When one NH3 molecule in organosilicate glass (SiCOH) with one methyl group to three Si (modelled as Si30C10O55H30) (at one cell's lowest site, centred 2.8 Å from the nearest atom of the undisturbed glass, closest contact H to O 2.44 Å) is calculated with r2SCAN+rVV10 (remark: not checked against measurements; the glass is a bond-switching model), the solution energy (relative to the free gas, negative if bound) is -0.44 eV and the zero-point vibrational energy (ZPVE) correction to the solution energy is 0.05 eV.